Relaxed structures from a DFT study of GeH4 adsorbed on chlorinated rutile TiO2(110), with 2.6 terminal Cl and 2.6 bridging Cl per nm²

They can include metastable forms and reference structures, such as a clean host or a free molecule. Learned potentials proposed many of the starting structures, and made any amorphous part.

A slab (Cl6GeH16O75Ti36), relaxed in r2SCAN+rVV10 with the first 54 atoms held:
134
Lattice="10.9719 0 0 3.3121 10.4601 0 0 0 28" pbc="T T F"
H 0.694 0.504 5
H 3.074 2.247 5
H 5.455 3.991 5
H 7.835 5.734 5
H 10.216 7.477 5
H 12.597 9.221 5
H 6.2 1.511 5.433
O 2.484 1.582 5.391
O 4.865 3.325 5.391
H 8.581 3.255 5.433
H 10.962 4.998 5.433
O 7.245 5.068 5.391
H 2.371 6.741 5.433
O 9.626 6.812 5.391
H 4.751 8.485 5.433
O 12.007 8.555 5.391
H 7.132 10.228 5.433
O 3.415 10.299 5.391
O 6.676 0.872 6.001
O 9.057 2.615 6.001
O 11.438 4.358 6.001
O 2.846 6.102 6.001
O 5.227 7.845 6.001
O 7.608 9.588 6.001
Ti 0 0 7.27
Ti 5.486 0 7.27
O 9.032 0.152 7.27
O 4.321 1.591 7.27
Ti 2.381 1.743 7.27
Ti 7.867 1.743 7.27
O 11.413 1.895 7.27
O 6.701 3.335 7.27
Ti 4.761 3.487 7.27
Ti 10.247 3.487 7.27
O 2.821 3.639 7.27
O 9.082 5.078 7.27
Ti 1.656 5.23 7.27
Ti 7.142 5.23 7.27
O 5.202 5.382 7.27
O 11.463 6.821 7.27
Ti 4.037 6.973 7.27
Ti 9.523 6.973 7.27
O 7.583 7.125 7.27
O 2.871 8.565 7.27
Ti 6.417 8.717 7.27
Ti 11.903 8.717 7.27
O 9.963 8.869 7.27
O 5.252 10.308 7.27
O 6.676 0.872 8.538
O 9.057 2.615 8.538
O 11.438 4.358 8.538
O 2.846 6.102 8.538
O 5.227 7.845 8.538
O 7.608 9.588 8.538
O 0.03 0.002 9.269
O 2.415 1.744 9.301
O 4.763 3.457 9.296
O 7.162 5.218 9.277
O 9.548 6.971 9.287
O 11.91 8.703 9.276
Ti 5.909 4.309 10.445
Ti 13.107 9.573 10.367
O 8.629 0.71 10.531
Ti 1.292 0.925 10.493
O 10.999 2.453 10.539
Ti 9.071 2.622 10.549
O 7.137 2.752 10.544
O 2.417 4.203 10.543
O 9.504 4.489 10.54
O 4.801 5.947 10.527
Ti 8.362 6.118 10.48
O 11.895 6.247 10.534
O 7.181 7.688 10.531
O 3.298 7.992 10.531
O 9.565 9.438 10.545
Ti 7.61 9.59 10.528
O 5.688 9.732 10.54
Ti 6.696 0.85 10.57
O 4.764 1.009 10.571
Ti 11.464 4.346 10.595
Ti 2.858 6.096 10.554
Ti 5.235 7.832 10.649
Ti 10.673 7.782 10.615
Ti 3.6 2.62 10.732
O 2.383 1.722 11.847
O 4.801 3.5 11.837
O 7.167 5.218 11.775
O 9.531 6.959 11.814
O 11.927 8.721 11.806
O 3.309 10.444 11.777
O 11.462 4.365 12.503
O 2.856 6.097 12.498
O 5.232 7.84 12.542
O 7.61 9.568 12.507
O 6.712 0.876 12.579
O 9.063 2.596 12.566
Ti 7.162 5.228 13.545
Ti 3.327 10.45 13.546
Ti 11.893 8.727 13.622
Ti 7.889 1.759 13.687
O 11.408 1.863 13.823
O 6.75 3.347 13.849
O 9.08 5.076 13.843
O 5.261 5.396 13.796
Ti 3.942 6.896 13.805
O 7.581 7.085 13.836
O 2.874 8.581 13.846
Ti 6.475 8.739 13.815
O 9.991 8.862 13.839
O 5.219 10.274 13.823
O 9.056 0.144 13.855
O 4.341 1.601 13.876
O 2.854 3.601 13.87
Ti 10.4 3.579 13.858
O 11.472 6.86 13.873
Ti 8.688 10.401 13.88
Ti 2.374 1.729 14.041
Ti 4.783 3.511 14.028
Ti 1.695 5.235 13.965
Ti 9.537 6.96 14.054
O 11.475 4.368 15.035
O 2.872 6.104 15.021
O 7.587 9.563 14.997
Cl 9.114 2.643 15.648
Cl 6.674 0.792 15.654
Cl 5.252 7.812 15.665
H 11.909 8.697 15.818
Cl 2.253 1.605 16.249
Cl 4.89 3.69 16.236
Cl 9.478 6.965 16.272
H 13.87 10.138 16.302
Ge 12.863 9.179 16.934
H 2.578 7.95 17.49
H 11.998 9.902 17.947

A slab (Cl6GeH16O75Ti36), relaxed in r2SCAN+rVV10 with the first 54 atoms held:
134
Lattice="10.9719 0 0 3.3121 10.4601 0 0 0 28" pbc="T T F"
H 0.694 0.504 5
H 3.074 2.247 5
H 5.455 3.991 5
H 7.835 5.734 5
H 10.216 7.477 5
H 12.597 9.221 5
H 6.2 1.511 5.433
O 2.484 1.582 5.391
O 4.865 3.325 5.391
H 8.581 3.255 5.433
H 10.962 4.998 5.433
O 7.245 5.068 5.391
H 2.371 6.741 5.433
O 9.626 6.812 5.391
H 4.751 8.485 5.433
O 12.007 8.555 5.391
H 7.132 10.228 5.433
O 3.415 10.299 5.391
O 6.676 0.872 6.001
O 9.057 2.615 6.001
O 11.438 4.358 6.001
O 2.846 6.102 6.001
O 5.227 7.845 6.001
O 7.608 9.588 6.001
Ti 0 0 7.27
Ti 5.486 0 7.27
O 9.032 0.152 7.27
O 4.321 1.591 7.27
Ti 2.381 1.743 7.27
Ti 7.867 1.743 7.27
O 11.413 1.895 7.27
O 6.701 3.335 7.27
Ti 4.761 3.487 7.27
Ti 10.247 3.487 7.27
O 2.821 3.639 7.27
O 9.082 5.078 7.27
Ti 1.656 5.23 7.27
Ti 7.142 5.23 7.27
O 5.202 5.382 7.27
O 11.463 6.821 7.27
Ti 4.037 6.973 7.27
Ti 9.523 6.973 7.27
O 7.583 7.125 7.27
O 2.871 8.565 7.27
Ti 6.417 8.717 7.27
Ti 11.903 8.717 7.27
O 9.963 8.869 7.27
O 5.252 10.308 7.27
O 6.676 0.872 8.538
O 9.057 2.615 8.538
O 11.438 4.358 8.538
O 2.846 6.102 8.538
O 5.227 7.845 8.538
O 7.608 9.588 8.538
O 0.03 0.001 9.269
O 2.416 1.744 9.301
O 4.763 3.457 9.296
O 7.163 5.218 9.277
O 9.548 6.971 9.287
O 11.909 8.703 9.276
Ti 5.909 4.31 10.445
Ti 13.107 9.573 10.367
O 8.629 0.71 10.531
Ti 1.293 0.925 10.493
O 10.999 2.453 10.539
Ti 9.071 2.623 10.549
O 7.138 2.752 10.544
O 2.417 4.203 10.543
O 9.504 4.489 10.541
O 4.801 5.947 10.527
Ti 8.362 6.119 10.48
O 11.895 6.247 10.535
O 7.181 7.688 10.531
O 3.298 7.992 10.531
O 9.566 9.438 10.545
Ti 7.61 9.59 10.528
O 5.688 9.732 10.54
Ti 6.697 0.849 10.57
O 4.765 1.009 10.571
Ti 11.465 4.345 10.595
Ti 2.858 6.096 10.555
Ti 5.236 7.832 10.649
Ti 10.674 7.782 10.615
Ti 3.601 2.62 10.732
O 2.383 1.722 11.847
O 4.801 3.5 11.837
O 7.167 5.218 11.775
O 9.531 6.959 11.814
O 11.927 8.721 11.807
O 3.309 10.444 11.776
O 11.462 4.364 12.503
O 2.857 6.097 12.499
O 5.232 7.841 12.542
O 7.611 9.568 12.507
O 6.713 0.876 12.579
O 9.064 2.595 12.567
Ti 7.163 5.227 13.545
Ti 3.328 10.45 13.546
Ti 11.895 8.726 13.623
Ti 7.89 1.759 13.688
O 11.409 1.862 13.823
O 6.75 3.346 13.85
O 9.081 5.076 13.843
O 5.262 5.396 13.797
Ti 3.943 6.895 13.805
O 7.582 7.085 13.836
O 2.874 8.581 13.848
Ti 6.476 8.74 13.814
O 9.991 8.861 13.84
O 5.22 10.274 13.823
O 9.057 0.144 13.856
O 4.342 1.601 13.876
O 2.854 3.601 13.871
Ti 10.399 3.58 13.858
O 11.472 6.859 13.872
Ti 8.689 10.401 13.881
Ti 2.374 1.729 14.041
Ti 4.784 3.51 14.029
Ti 1.695 5.234 13.964
Ti 9.537 6.961 14.054
O 11.475 4.368 15.035
O 2.873 6.103 15.021
O 7.587 9.563 14.998
Cl 9.115 2.643 15.649
Cl 6.675 0.79 15.655
Cl 5.252 7.813 15.665
H 11.895 8.686 15.81
Cl 2.253 1.602 16.249
Cl 4.888 3.69 16.237
Cl 9.478 6.963 16.273
H 13.853 10.126 16.311
Ge 12.846 9.162 16.933
H 2.561 7.93 17.481
H 11.977 9.878 17.946

A slab (Cl6GeH16O75Ti36), relaxed in r2SCAN+rVV10 with the first 54 atoms held:
134
Lattice="10.9719 0 0 3.3121 10.4601 0 0 0 28" pbc="T T F"
H 0.694 0.504 5
H 3.074 2.247 5
H 5.455 3.991 5
H 7.835 5.734 5
H 10.216 7.477 5
H 12.597 9.221 5
H 6.2 1.511 5.433
O 2.484 1.582 5.391
O 4.865 3.325 5.391
H 8.581 3.255 5.433
H 10.962 4.998 5.433
O 7.245 5.068 5.391
H 2.371 6.741 5.433
O 9.626 6.812 5.391
H 4.751 8.485 5.433
O 12.007 8.555 5.391
H 7.132 10.228 5.433
O 3.415 10.299 5.391
O 6.676 0.872 6.001
O 9.057 2.615 6.001
O 11.438 4.358 6.001
O 2.846 6.102 6.001
O 5.227 7.845 6.001
O 7.608 9.588 6.001
Ti 0 0 7.27
Ti 5.486 0 7.27
O 9.032 0.152 7.27
O 4.321 1.591 7.27
Ti 2.381 1.743 7.27
Ti 7.867 1.743 7.27
O 11.413 1.895 7.27
O 6.701 3.335 7.27
Ti 4.761 3.487 7.27
Ti 10.247 3.487 7.27
O 2.821 3.639 7.27
O 9.082 5.078 7.27
Ti 1.656 5.23 7.27
Ti 7.142 5.23 7.27
O 5.202 5.382 7.27
O 11.463 6.821 7.27
Ti 4.037 6.973 7.27
Ti 9.523 6.973 7.27
O 7.583 7.125 7.27
O 2.871 8.565 7.27
Ti 6.417 8.717 7.27
Ti 11.903 8.717 7.27
O 9.963 8.869 7.27
O 5.252 10.308 7.27
O 6.676 0.872 8.538
O 9.057 2.615 8.538
O 11.438 4.358 8.538
O 2.846 6.102 8.538
O 5.227 7.845 8.538
O 7.608 9.588 8.538
O 2.424 1.74 9.319
O 4.776 3.459 9.324
O 7.162 5.215 9.315
O 9.543 6.97 9.316
O 11.898 8.694 9.305
O 3.343 10.454 9.291
Ti 1.255 0.896 10.43
Ti 13.085 9.562 10.39
O 8.624 0.704 10.549
Ti 6.694 0.857 10.49
Ti 9.076 2.616 10.506
O 2.42 4.195 10.542
Ti 5.943 4.332 10.493
Ti 11.466 4.345 10.55
Ti 2.846 6.098 10.525
Ti 8.372 6.107 10.506
O 11.893 6.247 10.543
Ti 5.236 7.826 10.524
Ti 7.614 9.583 10.477
O 4.755 1.006 10.591
O 11.011 2.446 10.551
Ti 3.655 2.658 10.642
O 7.139 2.749 10.578
O 9.505 4.486 10.566
O 4.808 5.952 10.557
O 7.175 7.688 10.554
Ti 10.657 7.78 10.606
O 3.302 7.996 10.552
O 9.562 9.437 10.572
O 5.686 9.736 10.562
O 7.164 5.22 11.825
O 11.934 8.721 11.832
O 3.308 10.452 11.811
O 2.387 1.725 11.87
O 4.786 3.491 11.87
O 9.533 6.957 11.859
O 11.469 4.359 12.531
O 2.841 6.089 12.52
O 6.692 0.871 12.647
O 9.088 2.581 12.606
O 5.239 7.851 12.6
O 7.62 9.554 12.585
Ti 7.162 5.223 13.591
Ti 11.9 8.729 13.609
Ti 3.323 10.449 13.569
Ti 2.4 1.724 13.691
Ti 7.919 1.782 13.722
Ti 6.41 8.681 13.74
Ti 10.414 3.58 13.844
O 5.255 5.38 13.84
Ti 3.907 6.876 13.798
O 5.232 10.273 13.837
Ti 8.765 10.424 13.793
O 9.064 0.13 13.912
O 4.341 1.58 13.898
O 11.445 1.853 13.894
O 6.746 3.344 13.888
O 2.84 3.574 13.911
O 9.076 5.079 13.877
O 11.479 6.877 13.923
O 7.58 7.101 13.88
O 2.854 8.582 13.911
O 9.974 8.867 13.853
Ti 4.774 3.513 14.029
Ti 1.675 5.233 13.993
Ti 9.54 6.954 14.031
O 2.877 6.082 15.043
O 11.468 4.363 15.062
O 7.545 9.658 15.163
Cl 6.739 0.734 15.652
Cl 9.112 2.649 15.674
Cl 5.242 7.798 15.668
Cl 4.85 3.607 16.269
Cl 9.47 7.026 16.284
Cl 2.218 1.3 16.438
Ge 7.104 10.255 16.788
H 4.915 0.583 17.404
H 6.465 9.152 17.593
H 10.139 9.019 18.507
H 10.164 9.563 19.012

A slab (Cl6GeH16O75Ti36, net moment 2 μB), relaxed in r2SCAN+rVV10 with the first 54 atoms held:
134
Lattice="10.9719 0 0 3.3121 10.4601 0 0 0 28" pbc="T T F"
H 0.694 0.504 5
H 3.074 2.247 5
H 5.455 3.991 5
H 7.835 5.734 5
H 10.216 7.477 5
H 12.597 9.221 5
H 6.2 1.511 5.433
O 2.484 1.582 5.391
O 4.865 3.325 5.391
H 8.581 3.255 5.433
H 10.962 4.998 5.433
O 7.245 5.068 5.391
H 2.371 6.741 5.433
O 9.626 6.812 5.391
H 4.751 8.485 5.433
O 12.007 8.555 5.391
H 7.132 10.228 5.433
O 3.415 10.299 5.391
O 6.676 0.872 6.001
O 9.057 2.615 6.001
O 11.438 4.358 6.001
O 2.846 6.102 6.001
O 5.227 7.845 6.001
O 7.608 9.588 6.001
Ti 0 0 7.27
Ti 5.486 0 7.27
O 9.032 0.152 7.27
O 4.321 1.591 7.27
Ti 2.381 1.743 7.27
Ti 7.867 1.743 7.27
O 11.413 1.895 7.27
O 6.701 3.335 7.27
Ti 4.761 3.487 7.27
Ti 10.247 3.487 7.27
O 2.821 3.639 7.27
O 9.082 5.078 7.27
Ti 1.656 5.23 7.27
Ti 7.142 5.23 7.27
O 5.202 5.382 7.27
O 11.463 6.821 7.27
Ti 4.037 6.973 7.27
Ti 9.523 6.973 7.27
O 7.583 7.125 7.27
O 2.871 8.565 7.27
Ti 6.417 8.717 7.27
Ti 11.903 8.717 7.27
O 9.963 8.869 7.27
O 5.252 10.308 7.27
O 6.676 0.872 8.538
O 9.057 2.615 8.538
O 11.438 4.358 8.538
O 2.846 6.102 8.538
O 5.227 7.845 8.538
O 7.608 9.588 8.538
O 2.42 1.741 9.317
O 4.775 3.463 9.322
O 7.16 5.219 9.313
O 9.538 6.973 9.314
O 11.898 8.701 9.303
O 3.339 10.459 9.289
Ti 1.255 0.896 10.43
Ti 13.084 9.564 10.392
Ti 6.691 0.858 10.479
Ti 9.072 2.614 10.503
O 2.421 4.196 10.546
Ti 5.941 4.336 10.494
Ti 2.844 6.103 10.527
Ti 8.372 6.106 10.507
O 11.889 6.251 10.545
Ti 5.24 7.831 10.52
Ti 7.617 9.585 10.468
O 8.627 0.705 10.556
O 4.751 1.01 10.593
O 11.012 2.445 10.552
Ti 3.655 2.661 10.642
O 7.138 2.756 10.579
Ti 11.465 4.342 10.551
O 9.504 4.492 10.565
O 4.806 5.95 10.558
O 7.173 7.685 10.558
Ti 10.656 7.779 10.605
O 3.296 8.001 10.55
O 9.564 9.436 10.575
O 5.681 9.739 10.565
O 7.162 5.221 11.826
O 11.931 8.722 11.832
O 14.28 10.453 11.812
O 2.387 1.728 11.87
O 4.784 3.492 11.869
O 9.533 6.96 11.858
O 11.465 4.362 12.531
O 2.839 6.095 12.521
O 6.689 0.876 12.647
O 9.084 2.587 12.609
O 5.234 7.854 12.602
O 7.617 9.558 12.584
Ti 7.159 5.226 13.592
Ti 11.896 8.733 13.609
Ti 3.322 10.451 13.57
Ti 2.399 1.726 13.69
Ti 7.914 1.783 13.721
Ti 6.412 8.686 13.739
Ti 10.411 3.581 13.845
O 5.253 5.383 13.841
Ti 3.905 6.882 13.798
O 5.23 10.277 13.839
Ti 8.762 10.427 13.793
O 9.061 0.134 13.912
O 4.338 1.584 13.902
O 11.443 1.857 13.894
O 6.743 3.348 13.891
O 2.838 3.578 13.91
O 9.073 5.083 13.878
O 11.476 6.88 13.924
O 7.579 7.104 13.881
O 2.85 8.585 13.914
O 9.972 8.869 13.856
Ti 4.772 3.517 14.034
Ti 1.674 5.236 13.993
Ti 9.538 6.956 14.036
O 2.874 6.085 15.043
O 11.466 4.367 15.062
O 7.54 9.661 15.165
Cl 6.737 0.738 15.653
Cl 9.11 2.654 15.674
Cl 5.239 7.799 15.668
Cl 4.845 3.613 16.272
Cl 9.468 7.029 16.288
Cl 2.215 1.304 16.439
Ge 7.099 10.257 16.789
H 4.911 0.584 17.406
H 6.459 9.156 17.595
H 10.186 9.046 18.497
H 10.212 9.592 19
